the reaction CH3CH2CH2C* → CH3CH2CHC* + H* on Si-terminated C54-TiSi2(111)
functional: harmonic transition-state theory on rev-vdW-DF2
remark: this method missed its lab check on barriers
log10 of the forward rate constant in s⁻¹ (200 °C): 6.5
log10 of the forward rate constant in s⁻¹ (300 °C): 7.6
log10 of the forward rate constant in s⁻¹ (400 °C): 8.4
log10 of the backward rate constant in s⁻¹ (300 °C, per site at unit coverages): 8.0

the reaction Al(C2H5)2Cl* → Al(C2H5)2* + Cl* on Al/Ir-terminated IrAl(110)
functional: harmonic transition-state theory on RPBE//rev-vdW-DF2
log10 of the forward rate constant in s⁻¹ (200 °C): 9.3
log10 of the forward rate constant in s⁻¹ (300 °C): 9.8
log10 of the forward rate constant in s⁻¹ (400 °C): 10.3
log10 of the backward rate constant in s⁻¹ (300 °C, per site at unit coverages): 11.4
log10 of the reaction probability per collision from the gas (300 °C): -3.0

RhO(CH₂CHCHCH₂)* → RhO* + CH₂CHCHCH₂* on Rh(111)
functional: harmonic transition-state theory on r²SCAN+rVV10//rev-vdW-DF2
remark: the same calculation in rev-vdW-DF2 missed its lab check on barriers; close to its periodic image, so may depend on the cell's size; the slab's lower magnetic state isn't used
log10 of the forward rate constant in s⁻¹ (200 °C): 7.2
log10 of the forward rate constant in s⁻¹ (300 °C): 8.1
log10 of the forward rate constant in s⁻¹ (400 °C): 8.7
log10 of the backward rate constant in s⁻¹ (300 °C, per site at unit coverages): 10.3

the reaction (CH3)3CN* → CH3C(CH2)(CH3)N* + H* on Si-terminated tetragonal MoSi2(112)
functional: harmonic transition-state theory on RPBE//rev-vdW-DF2
log10 of the forward rate constant in s⁻¹ (200 °C): -5.4
log10 of the forward rate constant in s⁻¹ (300 °C): -2.2
log10 of the forward rate constant in s⁻¹ (400 °C): 0.0

Ru(C₂H₄)F₄* → RuF₄* + C₂H₄* on Ru(0001)
functional: harmonic transition-state theory on optB88-vdW//rev-vdW-DF2
remark: the same calculation in rev-vdW-DF2 missed its lab check on barriers
log10 of the forward rate constant in s⁻¹ (200 °C): 4.7
log10 of the forward rate constant in s⁻¹ (300 °C): 6.1
log10 of the forward rate constant in s⁻¹ (400 °C): 7.0
log10 of the backward rate constant in s⁻¹ (300 °C, per site at unit coverages): 4.3

the reaction CHCHC* → CCHC* + H* on Al-terminated Al3Ti(110)
functional: harmonic transition-state theory on rev-vdW-DF2
remark: this method missed its lab check on barriers
log10 of the forward rate constant in s⁻¹ (200 °C): 3.6
log10 of the forward rate constant in s⁻¹ (300 °C): 5.3
log10 of the forward rate constant in s⁻¹ (400 °C): 6.5
log10 of the backward rate constant in s⁻¹ (300 °C, per site at unit coverages): 6.4

the reaction Ni(iPr-amd)2* → Ni(CH3CH(CH3)NC(CH2)NCH(CH3)CH3)(iPr-amd)* + H* on Ni/Si-terminated NiSi(111), iPr-amd: N,N'-diisopropylacetamidinate
functional: harmonic transition-state theory on optB88-vdW//rev-vdW-DF2
remark: the same calculation in rev-vdW-DF2 missed its lab check on barriers
log10 of the forward rate constant in s⁻¹ (200 °C): 0.6
log10 of the forward rate constant in s⁻¹ (300 °C): 2.6
log10 of the forward rate constant in s⁻¹ (400 °C): 4.0
log10 of the backward rate constant in s⁻¹ (300 °C, per site at unit coverages): -6.0
log10 of the reaction probability per collision from the gas (300 °C): 0.0

*MoO₂Cl₂ → *MoOCl₂ + *O on Mo(110) predosed with zinc to 14.3 atoms nm⁻², slab cell with a surface area of 1.12 nm²
functional: harmonic transition-state theory on optB88-vdW//rev-vdW-DF2
remark: the same calculation in rev-vdW-DF2 missed its lab check on clean surfaces' barriers; may be too fast, as any rise to the separated fragments isn't counted
log10 of the forward rate constant in s⁻¹ (200 °C): -1.2
log10 of the forward rate constant in s⁻¹ (300 °C): 1.1
log10 of the forward rate constant in s⁻¹ (400 °C): 2.8
log10 of the reaction probability per collision from the gas (300 °C): -4.0

reaction BC* → B* + C* on Si-terminated tetragonal WSi2(112)
functional: harmonic transition-state theory on RPBE//rev-vdW-DF2
remark: the surface itself rearranges
log10 of the forward rate constant in s⁻¹ (200 °C): -6.1
log10 of the forward rate constant in s⁻¹ (300 °C): -2.8
log10 of the forward rate constant in s⁻¹ (400 °C): -0.4

the reaction CN* → C* + N* on Al-terminated Al3Ta(110)
functional: harmonic transition-state theory on rev-vdW-DF2
remark: this method missed its lab check on barriers
log10 of the forward rate constant in s⁻¹ (200 °C): -1.9
log10 of the forward rate constant in s⁻¹ (300 °C): 0.7
log10 of the forward rate constant in s⁻¹ (400 °C): 2.5
log10 of the backward rate constant in s⁻¹ (300 °C, per site at unit coverages): 3.3

splitting of chemisorbed CHCHCHC into adsorbed CCHCHC and a hydrogen adatom on Si-terminated NbSi₂(101̄2)
functional: harmonic transition-state theory on RPBE//rev-vdW-DF2
log10 of the forward rate constant in s⁻¹ (200 °C): 4.7
log10 of the forward rate constant in s⁻¹ (300 °C): 6.2
log10 of the forward rate constant in s⁻¹ (400 °C): 7.2
log10 of the backward rate constant in s⁻¹ (300 °C, per site at unit coverages): 7.2

SiH₃* dissociation into SiH₂* + H* on ScSi(010) (Sc/Si termination, c < a < b setting)
functional: harmonic transition-state theory on r²SCAN+rVV10//rev-vdW-DF2
remark: the same calculation in rev-vdW-DF2 missed its lab check on barriers
log10 of the forward rate constant in s⁻¹ (200 °C): 10.5
log10 of the forward rate constant in s⁻¹ (300 °C): 10.8
log10 of the forward rate constant in s⁻¹ (400 °C): 11.0

reaction H2* → 2 H* on Ir(111) precovered with 2.5 (MeCp) per nm², slab cell with a surface area of 1.61 nm²
functional: harmonic transition-state theory on RPBE//rev-vdW-DF2
remark: the saddle is mainly another motion than the bond's breaking
log10 of the forward rate constant in s⁻¹ (200 °C): 4.3
log10 of the forward rate constant in s⁻¹ (300 °C): 5.4
log10 of the forward rate constant in s⁻¹ (400 °C): 6.2
log10 of the backward rate constant in s⁻¹ (300 °C, per site at unit coverages): 4.7
log10 of the reaction probability per collision from the gas (300 °C, if the layer doesn't block it): -7.3

reaction CH₃C(O)O* + O* → CH₂C(O)O* + OH* on the Co(0001) surface
functional: harmonic transition-state theory on optB88-vdW//rev-vdW-DF2
remark: the same calculation in rev-vdW-DF2 missed its lab check on barriers
log10 of the forward rate constant in s⁻¹ (200 °C, per site at unit coverages): -2.3
log10 of the forward rate constant in s⁻¹ (300 °C, per site at unit coverages): 0.1
log10 of the forward rate constant in s⁻¹ (400 °C, per site at unit coverages): 1.8
log10 of the backward rate constant in s⁻¹ (300 °C, per site at unit coverages): 8.5

MoO(NH₃)(ad) → MoO(NH₂)(ad) + H(ad) on β-Mo₂N(001) (Mo/N-terminated)
functional: harmonic transition-state theory on rev-vdW-DF2
remark: this method missed its lab check on barriers
log10 of the forward rate constant in s⁻¹ (200 °C): 9.5
log10 of the forward rate constant in s⁻¹ (300 °C): 10.0
log10 of the forward rate constant in s⁻¹ (400 °C): 10.4
log10 of the backward rate constant in s⁻¹ (300 °C, per site at unit coverages): -1.7

decomposition of adsorbed Ta(NH₃)I₅ to adsorbed Ta(NH₂)I₅ and adsorbed H on the nitrogen-terminated (101̄1) face of ε-TaN
functional: harmonic transition-state theory on rev-vdW-DF2
remark: this method missed its lab check on barriers; further bonds break past the saddle
log10 of the forward rate constant in s⁻¹ (200 °C): 11.5
log10 of the forward rate constant in s⁻¹ (300 °C): 11.7
log10 of the forward rate constant in s⁻¹ (400 °C): 11.9
log10 of the backward rate constant in s⁻¹ (300 °C, per site at unit coverages): 1.0